First-principles data

crystal & symmetry & case & functional & remark & result \\
\hline
monoclinic CuMgKSe$_2$ & P2/c & - & DFT-r2SCAN & - & formation energy from the elements -1.07 eV per atom \\
tetragonal CuNaC$_2$ & P4/mmm & - & DFT-PBEsol & doubtful & low-frequency dielectric constant 7.0 \\
monoclinic Rh$_3$CoAs$_4$ & Pm & - & PET-OMat-S (machine-learned potential) & - & formation energy from the elements -0.41 eV per atom \\
TaNb3V6Al2 & R3m & - & DFT-r2SCAN & - & DOS near E$_F$ (about ±0.4 eV) 1.044 states/eV per atom; highest Γ-point phonon frequency of the simulation cell 457.0 cm⁻¹; excess enthalpy over a mechanical mixture of R$\bar{3}$m Nb$_2$V$_3$Al and R$\bar{3}$m Ta$_2$V$_3$Al 0.329 meV atom⁻¹ \\
trigonal Zn$_6$HgCdSe$_8$ & P3m1 & - & DFT-r2SCAN & - & computed minimum direct band gap 0.760 eV \\
tetragonal AlPdRh$_2$ & P4/mmm & - & DFT-HSE06 & - & DOS near E$_F$ (about ±0.2 eV) 0.512 states/eV per atom; average Fermi velocity 5.805 10⁵ m/s; isotropic shear modulus μ (Hill approximation) 81.77 GPa; Hill-averaged Young's modulus 218.6 GPa; C$_{11}$ 302.2 GPa; C$_{12}$ 160.0 GPa \\
Ag4AuSn & C2 & -1.2% uniaxial strain along [001] & DFT-r2SCAN & - & min. optical phonon freq. at Γ (imag. as negative) 57.05 cm⁻¹ \\
hexagonal SnPd$_2$Mg$_4$Ge & P$\bar{6}$m2 & - & DFT-r2SCAN & - & mean atomic volume 18.8 A^3/atom \\
rhombohedral CdZn$_3$RhSc & R3m & - & DFT-PBEsol & - & S-wave velocity of the polycrystalline material 2.929 km s⁻¹; θ$_D$ from elastic constants 390.0 K \\
cubic GaZnScHf & F$\bar{4}$3m & - & PET-OMAD-S (machine-learned potential) & without LO-TO splitting & ω$_{max}$(Γ) 235 cm⁻¹ \\
tetragonal Ni$_2$BaSi$_2$N & I4/mmm & - & DFT-r2SCAN & without LO-TO splitting & ω$_{max}$(Γ) 899 cm⁻¹ \\
CdZnSSe & Pm & - & r²SCAN+D3(BJ) & - & mean atomic volume 23.5 A^3/atom \\